First-principles data

* Na3V4O8 (Pmm2): DFT-r2SCAN formation energy -2.45 eV per atom
* rhombohedral LuTaOTe2 (R-3m): r2SCAN+rVV10 formation energy -1.67 eV per atom
* Cs2S (Fm-3m): DFT-PBE formation energy -1.03 eV per atom [experiment: Cs2S (Pnma): formation enthalpy = -360 kJ/mol (298 K)]
* orthorhombic Zr3IrC (Cmcm): DFT-r2SCAN formation energy -0.84 eV per atom
* monoclinic Mn4NCl5 (C2/m): r2SCAN+U+rVV10 formation energy -1.28 eV per atom
* hexagonal TbYCl6 (P-6): vdW-DF-cx formation energy -2.49 eV per atom
* hexagonal RbPaSe3 (P6_3/mmc): r2SCAN+rVV10 formation energy -1.53 eV per atom
* tetragonal LiBaN (P4_2/mmc): DFT-r2SCAN formation energy -0.49 eV per atom